At the PBE0-D3(BJ)//ωB97X-D3(BJ) level, the gas-phase abstraction RhH(CO)4 + CH3 → Rh(CO)4 + CH4 (remark: the same calculation in ωB97M-V missed its lab check on activation energies) shows an activation enthalpy at 298 K (from separated reactants, doublet path) of -6.3 kJ/mol.
According to ωB97M-V//PBE0-D3(BJ), the gas-phase reaction Al(Me-amd)(C2H5)2 → AlH(Me-amd)(C2H5) + C2H4 (Me-amd: N,N'-dimethylacetamidinate) (remark: this method missed its lab check on main-group barriers) has an activation enthalpy at 298 K (one step) of 202.3 kJ/mol.